With vdW-DF-cx, we obtain for monoclinic AgZnGaSe3 (silver zinc gallium selenide) [Cm, No. 8] (remark: doubtful: it includes the strain energy of another functional's geometry) an E_f of -0.45 eV atom⁻¹.
With DFT-PBEsol, we obtain for rhombohedral O2Si [R32, No. 155] (external pressure of 20 GPa) a lowest Γ-point phonon frequency excluding acoustic modes (imaginary reported as negative) of -147.9 cm^-1.
Calculations on orthorhombic Sc2TiN3 (scandium titanium nitride) [Immm, No. 71] with DFT-r2SCAN yield an average volume per atom of 10.6 Å³/atom.
With DFT-r2SCAN, we obtain for tetragonal Cu2MnSe4Si [I-42m, No. 121] (-0.8% isotropic strain within the (001) plane) (remark: without LO-TO splitting) a maximum zone-center phonon frequency (no LO-TO splitting) of 404 cm^-1.
With rVV10, we obtain for trigonal Ga3Ge3SSb3Se2 [P31m, No. 157] an average volume per atom of 27.7 Å³/atom.
With SevenNet-l3i5 (machine-learned potential), we obtain for V2ZnPd5 [I4/mmm] an average volume per atom of 14.7 Å³/atom.
Calculations on AgGaSeTe [I212121] (on the lattice of AgAlSeTe) with TPSSh yield a calculated E_g of 1.09 eV.
With DFT-PBEsol, we obtain for monoclinic Ag3Cd2BiO6 (silver cadmium bismuth oxide) [C2/m, No. 12] (-1% isotropic strain within the (010) plane) (remark: without LO-TO splitting) a maximum zone-center phonon frequency (no LO-TO splitting) of 573 cm^-1.